compound  space group  system  theory  remark  ⁵⁵Mn principal hyperfine coupling constant of smallest magnitude [MHz]  principal value of A(⁵⁵Mn) with the second-largest magnitude [MHz]  strongest principal component of the manganese-55 hyperfine interaction [MHz]  contact hyperfine coupling of manganese-55 arising from core spin polarization [MHz]
diamond-cubic Ge  Fd-3m  interstitial Mn, at the measured lattice, charge +1, spin 2, about C3v symmetry, nucleus: Mn with 10 Ge at 2.46 to 2.89 Å, part of the defect and with the most spin  HSE  transition-metal guests' couplings missed their lab check; the orbital term is left out, and may be large  -94.0  -94.0  -140  -238